{"compound": "GaN (gallium nitride)", "system": "B(Ga)–H(i) center, charge +1, Cs symmetry, local vibrational mode: the 12th highest of 13, in a phonon gap", "method": "r²SCAN", "remark": "its lab check passed, but had no case like this", "harmonic vibrational frequency shift on substituting ¹⁰B for the defect's ¹¹B [1/cm]": 3.7}
{"compound": "4H-silicon carbide", "system": "C(i)–H(i) center, 4H polytype, charge +1, Cs symmetry, local vibrational mode: the 4th highest of 6, a bend or wag of H across its bond to C", "method": "r²SCAN", "¹²C→¹³C isotope shift of the harmonic frequency for the defect's C atom [1/cm]": -1.0}
{"compound": "HfO2 (hafnium oxide)", "space_group": "No. 29", "system": "C(O)–H(i) center, charge -3, at a 4-fold site of O, C1 symmetry, local vibrational mode: the highest of 4", "method": "r²SCAN", "H→D isotope shift of the defect's harmonic vibrational frequency [1/cm]": -432.0, "ratio of harmonic wavenumbers before and after replacing the H atom in the defect with deuterium": 1.397}
{"compound": "beta-silicon nitride", "space_group": "No. 176", "system": "C(Si)–P(Si) center, charge +1, Cs symmetry, local vibrational mode: the highest of 5, mainly a stretch of N-C", "method": "r²SCAN", "¹²C→¹³C isotope shift of the harmonic frequency for the defect's C atom [1/cm]": -19.6}
{"compound": "quartz (silica)", "space_group": "No. 154", "system": "B(i) defect, charge +3, C2 symmetry, local vibrational mode: the 2nd highest of 4, in a phonon gap", "method": "r²SCAN", "remark": "its lab check passed, but had no case like this", "harmonic vibrational frequency shift on substituting ¹⁰B for the defect's ¹¹B [1/cm]": 8.4}
{"compound": "Si (silicon)", "system": "C(i)–N(i) center, charge 0, Cs symmetry, local vibrational mode: the 2nd highest of 6, shared by the defect's N and C", "method": "r²SCAN", "ν_harm(¹⁵N) − ν_harm(¹⁴N) for isotopic substitution of the defect N [1/cm]": -22.3, "¹²C→¹³C isotope shift of the harmonic frequency for the defect's C atom [1/cm]": -10.6}
{"compound": "α-alumina", "system": "H(i)–H(i) center, charge +2, C1 symmetry, local vibrational mode: the 2nd highest of 6, mainly a stretch of O-H", "method": "r²SCAN", "remark": "rough, as the stretch pulls hard on its neighbours", "harmonic isotopic wavenumber shift for H → D substitution at both H sites of the defect [1/cm]": -872.8, "harmonic isotopic frequency ratio ω_H/ω_D (D substituted at both H sites of the defect)": 1.372, "¹⁶O → ¹⁸O isotope shift of the harmonic frequency for an O atom 0.99 Å from the defect H atom [1/cm]": -10.4}
{"compound": "diamond-cubic Ge", "space_group": "Fd-3m", "system": "vacancy of Ge next to interstitial H, at the measured lattice, charge -3, C3v symmetry, local vibrational mode: the highest of 2, mainly a stretch of Ge-H", "method": "r²SCAN", "remark": "the cell may be too small", "H→D isotope shift of the defect's harmonic vibrational frequency [1/cm]": -581.2, "ratio of harmonic wavenumbers before and after replacing the H atom in the defect with deuterium": 1.405}